First-principles data

Crystal & Space group & Case & Theory & Work function [eV] \\
\hline
B6 Ce1 Fe1 Mn1(2 3 1) surface & Pbam & - & r2SCAN meta-GGA & 3.77 \\
Fe9 Ir5 Ni2(2 2 1) surface & P4/mmm & - & r2SCAN meta-GGA & 4.92 \\
skutterudite cobalt triarsenide(1 0 0) surface & Im-3 & spin polarization neglected & r2SCAN meta-GGA & 5.02 \\
Fe3 Ni1(1 1 1) surface & P4/mmm & - & r2SCAN meta-GGA & 4.80 \\
H6 Sr1 Th2(0 1 0) surface & Immm & - & r2SCAN meta-GGA & 1.82 \\
ZrReSi & P-62m & (10-10) surface & r2SCAN meta-GGA & 3.99 \\
TiWN2 & P63/mmc & (10-13) surface & r2SCAN meta-GGA & 3.44 \\
IrB & P-6m2 & (11-21) surface & r2SCAN meta-GGA & 5.00 \\
Fe1 Ga7 Pd2(2 1 1) surface & I4/mmm & - & r2SCAN meta-GGA & 4.27 \\
Nb2 Tc1(2 1 3) surface & I4/mmm & - & r2SCAN meta-GGA & 3.80 \\
Ca1 Cu4 Mg1(1 1 0) surface & F-43m & - & r2SCAN meta-GGA & 3.57 \\
Mg1 Ni3 Pd4(1 1 3) surface & P4/mmm & - & DFT (PBEsol) & 4.72 \\
FeNi2 & Immm & (031) surface & r2SCAN meta-GGA & 4.94 \\
Cr5Te6 & P-31m & (10-10) surface & r2SCAN meta-GGA & 4.71 \\
B1 Cr2 Ge1(10-12) surface & P63/mmc & - & r2SCAN meta-GGA & 4.32 \\
Zr2ZnN & Cmcm & (001) surface & r2SCAN meta-GGA & 3.44 \\
Cr7 Mn1 Si16(2 0 1) surface & P4/mmm & - & r2SCAN meta-GGA & 4.93 \\
Ti6C & R-3 & (2-1-13) surface & r2SCAN meta-GGA & 3.99 \\
B1 Ru3(01-12) surface & R-3c & - & r2SCAN meta-GGA & 4.39 \\
dihafnium silicide(1 3 1) surface & Fddd & - & r2SCAN meta-GGA & 4.27 \\
Au1 Fe1 Pd2(1 1 1) surface & I4/mmm & - & r2SCAN meta-GGA & 4.59 \\
VSn2 & Fddd & (010) surface & DFT (PBEsol) & 4.28 \\
rutile NbO2 & P42/mnm & (110) surface & r2SCAN meta-GGA & 3.85 \\
Ti2CuZn3 & P63/mmc & (11-22) surface & r2SCAN meta-GGA & 4.20 \\
As2 Ti1 V1(0 1 1) surface & P21/m & - & DFT (PBEsol) & 4.65 \\
calcium dicarbide(0001) surface & R-3m & - & r2SCAN meta-GGA & 3.01 \\
LiMgSc5V2N8 & P2/m & (001) surface & r2SCAN meta-GGA & 2.96 \\
Co2 Cr1 Si2 V1(10-12) surface & P-62m & - & r2SCAN meta-GGA & 4.13 \\
Ca1 Ga3 Pd4(10-16) surface & P63/mmc & - & r2SCAN meta-GGA & 4.08 \\
Fe9 Si1 Th2(11-20) surface & P3m1 & - & r2SCAN meta-GGA & 3.76 \\
B1 Co1 Fe1(2 1 0) surface & Fmmm & - & DFT (PBEsol) & 4.68 \\
Hf3 O1(10-11) surface & R-3c & - & r2SCAN meta-GGA & 3.23 \\